the aqueous equilibrium [MoO(OH)3(H2O)] + C2H8O7P2 ⇌ [MoO(C2H6O7P2)(OH)(H2O)2] + H2O, ligand, in any protonation state: 1-hydroxyethane-1,1-diphosphonate by ωB97M-V/SMD//B3LYP-D4 with no outer waters (remark: not checked against measurements, and ωB97M-V/SMD's mean absolute error on binding constants is 9.3 log units) => log10 of the equilibrium constant at 25 °C 9.6, standard Gibbs energy of reaction at 25 °C -54.5 kJ/mol
reaction [MoO(OH)3(H2O)] + C3H4O4 ⇌ [MoO(C3H2O4)(OH)(H2O)2] + H2O in aqueous solution, ligand, in any protonation state: malonate by ωB97M-V/SMD//B3LYP-D4 with no outer waters (remark: not checked against measurements, and ωB97M-V/SMD's mean absolute error on binding constants is 9.3 log units) => log10 of the equilibrium constant at 25 °C 4.7, standard Gibbs energy of reaction at 25 °C -26.9 kJ/mol
reaction [Sn(SO4)(OH)2(H2O)3] + HSO4⁻ + H⁺ ⇌ [Sn(HSO4)(SO4)(OH)(H2O)3] + H2O in aqueous solution, ligand, in any protonation state: sulfate by r²SCAN-D4/SMD//B3LYP-D4 with no outer waters and a literature proton hydration energy (remark: not checked against measurements, and ωB97M-V/SMD's mean absolute error on binding constants is 9.3 log units) => log10 of the equilibrium constant at 25 °C -3.1
reaction [WO2(C2H3O2)(OH)2(H2O)]⁻ + C2H4O2 ⇌ [WO2(C2H3O2)2(OH)(H2O)]⁻ + H2O in aqueous solution, ligand, in any protonation state: acetate by ωB97M-V/SMD//B3LYP-D4 with 12 explicit outer waters plus a DLPNO-CCSD(T) correction found without them (remark: not checked against measurements, and ωB97M-V/SMD's mean absolute error on binding constants is 2.5 log units) => log10 of the equilibrium constant at 25 °C 2.0
aqueous reaction [AsO2(C2H3O2)(OH)]⁻ + C2H4O2 → [AsO(C2H3O2)2(OH)2]⁻, ligand, in any protonation state: acetate by r²SCAN-D4/SMD//B3LYP-D4 with 12 explicit outer waters (remark: not checked against measurements, and ωB97M-V/SMD's mean absolute error on binding constants is 2.5 log units; a species may have a lower form) => log10 of the equilibrium constant at 25 °C -4.7
aqueous conversion of [Ta(C5H7O2)(OH)4] and C5H8O2 into [TaO(C5H7O2)2(OH)] with elimination of 2 H2O, ligand, in any protonation state: acetylacetonate by ωB97M-V/SMD//B3LYP-D4 with no outer waters (remark: not checked against measurements, and ωB97M-V/SMD's mean absolute error on binding constants is 9.3 log units) => log10 of the equilibrium constant at 25 °C 1.3, standard Gibbs energy of reaction at 25 °C -7.2 kJ/mol
aqueous conversion of [Pt(OH)4(H2O)2] and C2H7NO into [Pt(C2H6NO)(OH)3(H2O)] with elimination of 2 H2O, ligand, in any protonation state: ethanolamine by r²SCAN-D4/SMD//B3LYP-D4 with no outer waters (remark: not checked against measurements, and ωB97M-V/SMD's mean absolute error on binding constants is 9.3 log units) => log10 of the equilibrium constant at 25 °C 16.6
solution-phase equilibrium C5H8O2 + [Ti(C5H7O2)(OH)(H2O)3]²⁺ ⇌ [Ti(C5H7O2)2(H2O)2]²⁺ + 2 H2O (solvent: water), ligand, in any protonation state: acetylacetonate by ωB97M-V/C-PCM//B3LYP-D4 with no outer waters (remark: not checked against measurements, and ωB97M-V/SMD's mean absolute error on binding constants is 9.3 log units) => log10 of the equilibrium constant at 25 °C 1.7
aqueous conversion of [Ti(OH)4(H2O)2] and C6H15NO3 into [Ti(C6H13NO3)(OH)2] with elimination of 4 H2O, ligand, in any protonation state: triethanolamine by ωB97M-V/SMD//B3LYP-D4 with 12 explicit outer waters plus a DLPNO-CCSD(T) correction found without them (remark: not checked against measurements, and ωB97M-V/SMD's mean absolute error on binding constants is 2.5 log units) => log10 of the equilibrium constant at 25 °C 14.5
reaction [Ge(C2H4NO2)(OH)4]⁻ + C2H5NO2 ⇌ [Ge(C2H4NO2)2(OH)3]⁻ + H2O in aqueous solution, ligand, in any protonation state: glycinate by ωB97M-V/C-PCM//B3LYP-D4 with no outer waters (remark: not checked against measurements, and ωB97M-V/SMD's mean absolute error on binding constants is 9.3 log units) => log10 of the equilibrium constant at 25 °C 2.4
complex formation in water (C6H6O + [WO4]²⁻ → [WO3(C6H5O)(OH)]²⁻), ligand, in any protonation state: phenolate by PBE0-D3(BJ)/SMD//B3LYP-D4 with no outer waters (remark: not checked against measurements, and ωB97M-V/SMD's mean absolute error on binding constants is 9.3 log units) => log10 of the equilibrium constant at 25 °C -6.2
aqueous reaction of [VO2(C3H4O4)(H2O)3]⁺ with C3H4O4 to form [VO(C3H3O4)(C3H4O4)(OH)]⁺ and 3 H2O, ligand, in any protonation state: malonate by ωB97M-V/SMD//B3LYP-D4 with no outer waters (remark: not checked against measurements, and ωB97M-V/SMD's mean absolute error on binding constants is 9.3 log units) => log10 of the equilibrium constant at 25 °C -1.1, standard Gibbs energy of reaction at 25 °C 6.2 kJ/mol